Calculated properties

Cu₂Ni₉Fe [P4/mmm], uniaxial strain ε = -2.4% along [001] by mTASK => N(E) within ~0.4 eV of EF 0.838 states/eV per atom, spin polarization near the Fermi level -67.41 %, largest atomic spin magnetic moment 3.310 μB